Computed values

We ran GW (G0W0 from PBEsol) on WMoS₃Se (P3m1) (under biaxial strain of -3% in the (0001) plane) and found that its calculated band gap is 1.3 eV.
When In2GaAs3 (Imm2) (+4.5% shear strain between [001] and [100]) is calculated with PET-OMat-S (machine-learned potential), the lowest zone-center optical phonon frequency (negative if imaginary) is 52.78 cm⁻¹.
When HoAgS₂ (I4₁/amd) is calculated with r²SCAN, the max. atomic spin moment m_s is 3.875 Bohr magnetons.
We ran GLLB-SC on Sn3N4 (I-43d) and found that its conduction-band effective mass is 0.13 m₀.
We ran LDA on Bi₃TiAl₂O₉ (P4/mmm) and found that its calculated band gap is 0.0 eV.
We ran GGA-PBE on GeSi₅C₆ (P3m1) ((0001) in-plane biaxial strain of -4.5%, no out-of-plane cell relaxation) and found that its lowest zone-center optical phonon frequency (negative if imaginary) is 115.0 cm⁻¹.
When In₂Ga₂P₃As (R3m) is calculated with HSE, the calculated band gap is 1.1 eV.
We ran GGA-PBEsol on CsLuMn₂O₆ (P6̄m2) (at 6 GPa) and found that its net magnetization is 0.5 Bohr magnetons per atom.
When In4P3As (R3m) (+2.25% shear strain between [1-100] and [0001]) is calculated with GFN1-xTB (tight binding), the E_strained − E_unstrained is 0.812 meV per atom and the shearing stress is 0.434 GPa.
When TiN (Fm-3m) (on the lattice of HfN) is calculated with GGA-PBE, the density of states N(E) averaged over approximately E_F ± 0.2 eV is 0.532 states/eV per atom and the mean carrier speed at the Fermi energy is 5.896 10⁵ m/s.
We ran MS2 on NiHgAsBr (P3m1) and found that its density of states N(E) averaged over approximately E_F ± 0.2 eV is 0.314 states/eV per atom and its mean carrier speed at the Fermi energy is 5.747 10⁵ m/s.
When PbRuO₃ (Pm3̄m) is calculated with GGA-PBEsol, the heat of formation is -1.0 eV atom⁻¹.
When Zr₂Ti₂CN₃ (R3̄m) is calculated with r²SCAN, the atomic volume is 11 Å3/atom.
We ran GGA-PBEsol on Cd₄CuGaO₆ (P2/m) (at 3 GPa) and found that its calculated band gap is 0.0 eV.
We ran LDA on Mg₃Al₄ (C2/m) and found that its incompressibility is 61 GPa.
When NiSi (Pmmn) is calculated with GGA-PBEsol, the density of states N(E) averaged over approximately E_F ± 0.2 eV is 0.278 states/eV per atom, the mean carrier speed at the Fermi energy is 5.918 10⁵ m/s, the G_H is 75.82 GPa, the Hill-averaged Young's modulus is 200.5 GPa, the ν_VRH is 0.323 and the isotropic aggregate V_P is 6.739 km s⁻¹. When NiSi (Pnma) is measured, the Young's modulus is 132 GPa (average in polycrystalline thin film).